compound; space group; case; method; remark; E_form [eV/atom]
NiCo2Ru2Si10; C2/m, no. 12; -; PET-OMat-S (machine-learned potential); -; -0.38
Ga4In2Te5Se; Cm, no. 8; -; PET-OMAD-S+D3(BJ) (machine-learned potential); -; -0.28
ReMoS4; Cm, no. 8; freestanding sheet, 1 layer; r²SCAN+rVV10+SOC; doubtful: it includes the strain energy of another functional's geometry; -0.70
Hf2Mo2C3; C2/m; -; HSE06 hybrid DFT; doubtful: it includes the strain energy of another functional's geometry; -0.64
AlRhFeHf; F-43m, no. 216; -; HSE06 hybrid DFT; doubtful: it includes the strain energy of another functional's geometry; -0.67
Ca6Zn5Sn; Immm; -; PET-OMat-S (machine-learned potential); -; -0.33
Sc2SbAsO8; P-1; -; SevenNet-l3i5 (machine-learned potential); -; -2.23
CuZnO2; P3m1; -; SevenNet-l3i5 (machine-learned potential); -; -0.87